First-principles data

revPBE+D3(BJ) predicts that SnSi₅C₆ in P3m1, No. 156 has a calculated max. energy gap near EF of 0.938 eV and a calculated HOMO-LUMO gap of 0.938 eV.
DFT (PBEsol) predicts that a TiGeSi(100) slab in Fdd2, No. 43 (4.9 Å thick film) has an average nearest-neighbor distance of 2.357 Å, a vertical distance between the film's topmost and bottommost nuclei of 3.209 Å and a smallest interatomic separation of 2.291 Å.